Simulation summary

PBEsol gives a (010) film of IrPt (about 8 Å thick) a work function of 5.66 eV.
PBEsol predicts that Hf3Zr2C5 [R-3m] has a formation energy of -0.99 eV/atom.
PBEsol gives the (11-20) surface plane of L11 CuNi [R-3m] (4.9 Å film) a mean distance to the nearest neighbour of 2.393 Å, a distance between the film's outermost nuclei of 3.647 Å and a shortest distance between two atoms of 2.369 Å.
PBE predicts that the point defect Bi_{Cu} in tetragonal Co2CuS4 [I41/amd] (1 in 4) has a density of states within about 0.4 eV of the Fermi level of 0.376 states/eV per atom.
PBE+D4 gives a neutral Ca vacancy in Ca2NBr [R-3m] (under +2.25% of biaxial strain in the (0001) plane (on the ordered crystal's own axes), 28-atom cell) a net spin moment of the cell of 2 μB and a largest spin moment on one atom of 0.364 μB.
PBEsol predicts that the (10-10) surface plane of wurtzite ZnO [P63mc] (11.2 Å film) has a surface energy of 1.00 J/m2.
MACE-MPA-0 (machine-learned potential) predicts that triclinic Al6Ga4InScN12 [P1] has a shear modulus (Hill average) of 92.84 GPa, a Young's modulus (Hill average) of 234.4 GPa, a highest zone-centre vibration of the computed cell of 766.8 cm⁻¹, an energy of mixing from InGa2Al3N6 and ScGa2Al3N6 in the Cm structure of -3.525 meV/atom, a Poisson's ratio (Hill average) of 0.262 and a longitudinal speed of sound in a polycrystal of 7.954 km/s.
LDA predicts that the (001) surface of BiS2 [C2/m] (22.0 Å film) (remark: doubtful: it includes the strain energy of another functional's geometry) has a surface energy of 0.38 J/m2.